Crystal & Case & Method & Remark & Result \\
\hline
non-crystalline HfO$_{2}$ with 6.7 surface OH groups per square nanometer & reaction [CHO2]* + Hf(NMe2)4 → NMe2* + [CHO2]Hf(NMe2)3* (Hf(NMe2)4 = tetrakis(dimethylamido)hafnium) at a full inhibitor layer of HCOOH (bound by HCOOH + OH* → CHO2* + H2O; 6.7 per nm²), less one molecule per cell,, 1.19 nm² of surface per supercell & r2SCAN+rVV10 & not checked against measurements; one patch of a glass that a learned potential made & reaction energy (from the separated reactants to the adsorbed products) -1.75 eV \\
hydroxylated monoclinic ZrO2(-111), with 4.5 bridging OH per nm², carrying the product of O-H* + Ru(dmpd)2 → O-Ru(dmpd)* + Hdmpd & reaction Ru(dmpd)* + H2 → RuH* + Hdmpd, at a gas pressure of 10 Pa, in a 1.33 nm² simulation cell & transition-state theory on HSE06-D3(BJ)//r2SCAN+rVV10 & not checked against measurements; includes a rearrangement of the surface; the precursor's own reaction is doubtful; with estimated vibrations & log10 of the rate constant of the reaction from the adsorbed state in s⁻¹ (250 °C) 5.7 \\
bare Ru(0001) & reaction Si(OH)(OtBu)3 → Si(OH)(OtBu)2* + OtBu* (Si(OH)(OtBu)3 = tris(tert-butoxy)(hydroxy)silane) at a full inhibitor layer of butanethiol (bound by BuSH → C4H9S* + ½ H2; 5.7 per nm²), 1.57 nm² cell, gas at 10 Pa & transition-state theory on r2SCAN+rVV10 & not checked against measurements; a surface atom is drawn up, over an unknown barrier; from a constrained structure, not a true saddle; with estimated vibrations & log10 of the prefactor of the reaction from the adsorbed state in s⁻¹ (250 °C) 11.7; log10 of the rate constant of the reaction from the adsorbed state in s⁻¹ (250 °C) -60.2 \\
bare C54-TiSi2(001) & tris(acetylacetonato)ruthenium adsorbed, 1.57 nm² cell & transition-state theory on r2SCAN+rVV10 & not checked against measurements; crowded by its periodic images; the adsorbed molecule has a nearly broken bond; the slab has a lower form & Arrhenius activation energy of molecular desorption (250 °C) 6.62 eV; log10 of the prefactor of molecular desorption in s⁻¹ (250 °C) 23.2; log10 of the rate constant of molecular desorption in s⁻¹ (150 °C) -55.6; log10 of the rate constant of molecular desorption in s⁻¹ (250 °C) -40.6; log10 of the rate constant of molecular desorption in s⁻¹ (350 °C) -30.3; log10 of the rate constant of molecular desorption in s⁻¹ (450 °C) -23.0 \\
clean (111) facet of Cu & H2 adsorbed on a full inhibitor layer of butyl(dimethylamino)dimethylsilane (bound by SiMe2(nBu)(NMe2) → SiC8H20N* + ½ H2; 1.3 per nm²), 1.48 nm² of surface per supercell & r2SCAN+rVV10 & - & change in the cell's dipole moment on adsorption (positive if its positive end points outward) 0.00 e Å; change in work function on adsorption 0.00 eV; zero-point correction to the adsorption energy 0.05 eV; harmonic entropy of adsorption (250 °C, 1 bar) -70 J/(mol K) \\
amorphous MoO$_{3}$, OH coverage 4.1 nm⁻² (native MoOx model) & reaction MoCl5 → MoCl4* + Cl* at a full inhibitor layer of butylphosphonic acid (bound by BuPO3H2 + OH* → PC4H10O3* + H2O; 3.4 per nm²), 1.46 nm² of surface per supercell & rev-vdW-DF2//r2SCAN+rVV10 & not checked against measurements; a product has no bond to the surface, and might desorb; a surface atom is drawn up, over an unknown barrier; may be too low, as electrons probably enter the slab's coarsely sampled conduction band; one patch of a glass that a learned potential made & reaction energy (from the separated reactants to the adsorbed products) -1.54 eV \\
TiN(111) with θ(O) = 1 at the next N sites and θ(H) = 1/3 on top of the O & reaction Ru(PhEt)(Et-chd) → C16H21Ru* + H* (by C-H scission; Ru(PhEt)(Et-chd) = (1-ethyl-1,4-cyclohexadiene)(ethylbenzene)ruthenium), 0.93 nm² of surface per supercell & optB88-vdW//r2SCAN+rVV10 & not checked against measurements & reaction energy (from the separated reactants to the adsorbed products) 0.85 eV \\
adsorbate-free (111) surface of CoSi$_{2}$ whose outermost trilayer is Si-Co-Si & tricarbonyl(trimethylenemethane)ruthenium adsorbed on a full inhibitor layer of aniline (bound by aniline → C6H6N* + H*; 3.6 per nm²), 1.10 nm² of surface per supercell & rev-vdW-DF2//r2SCAN+rVV10 & not checked against measurements & molecular adsorption energy (negative if bound) -0.52 eV \\
wurtzite CoO(0001) with 5.7 bridging OH per nm² (a model of cobalt's native oxide), carrying the product of Mo(CO)6 → Mo(CO)5* + CO & reaction Mo(CO)5* + H2 → Mo(CO)5(H2) (which leaves the surface), at a gas pressure of 10 Pa, in a 1.40 nm² simulation cell & transition-state theory on rev-vdW-DF2//r2SCAN+rVV10 & not checked against measurements; this method nearly closes the oxide's gap & log10 of the net rate per site in s⁻¹, ignoring competing reactions (150 °C) -5.3; log10 of the net rate per site in s⁻¹, ignoring competing reactions (250 °C) -3.6; log10 of the net rate per site in s⁻¹, ignoring competing reactions (350 °C) -2.5; log10 of the net rate per site in s⁻¹, ignoring competing reactions (450 °C) -1.6 \\
clean (110) facet of Mo & reaction C2H5S* → C2H5* + S* at a full inhibitor layer of ethanethiol (bound by EtSH → C2H5S* + ½ H2; 5.9 per nm²), 1.54 nm² of surface per supercell & transition-state theory on rev-vdW-DF2//r2SCAN+rVV10 & r2SCAN+rVV10 missed its lab check on layers' densities and losses; the loss may only thin the layer; the product can fall back, so it assumes a further step that takes 1 s; the products may lie far above their lowest places; with estimated vibrations & log10 of the net rate per site in s⁻¹, ignoring competing reactions (150 °C) -1.4; log10 of the net rate per site in s⁻¹, ignoring competing reactions (250 °C) -1.2; log10 of the net rate per site in s⁻¹, ignoring competing reactions (350 °C) -1.0; log10 of the net rate per site in s⁻¹, ignoring competing reactions (450 °C) -0.9 \\
β-Si3N4(0001) with 6.0 OH and 6.0 NH per nm², carrying the product of O-H* + Mo(NtBu)2(NMe2)2 → O-Mo(NtBu)2(NMe2)* + HNMe2 & reaction Mo(NtBu)2(NMe2)* + H2 → MoH(NtBu)2* + HNMe2, at a gas pressure of 10 Pa, in a 1.50 nm² simulation cell & transition-state theory on ωB97M-V//r2SCAN+rVV10 & not checked against measurements; the adsorbed and transition states count from slightly different forms of the surface; the precursor's own reaction is doubtful; the reference surface relaxed to a lower form; the slab has a lower form & log10 of the net rate per site in s⁻¹, ignoring competing reactions (150 °C) -15.6; log10 of the net rate per site in s⁻¹, ignoring competing reactions (250 °C) -12.1; log10 of the net rate per site in s⁻¹, ignoring competing reactions (350 °C) -9.8; log10 of the net rate per site in s⁻¹, ignoring competing reactions (450 °C) -8.1 \\
H/Co(0001) (θ = 1 ML, fcc hollows) & reaction Ru(EtCp)2 → Ru(EtCp)* + EtCp* (Ru(EtCp)2 = bis(ethylcyclopentadienyl)ruthenium), 0.84 nm² of surface per supercell & r2SCAN+rVV10 & this method missed its lab check on barriers; a higher saddle may lie on the way; an unconfirmed saddle; crowded by its periodic images & activation barrier (from the adsorbed state) 2.22 eV \\